Simulation summary

With DFT-LDA, we obtain for a 4-layer stack of BN in Ab Ca Ac Cb stacking (stacking listed bottom to top, anions in uppercase) (remark: not checked against measurements) an in-plane lattice constant held at the single-layer value of 2.489 Å, a ΔV (top vacuum − bottom vacuum) of 0.0 mV and a perpendicular 2D polarization P$_{⊥}$ (positive from bottom to top) of 0.000 pC/m.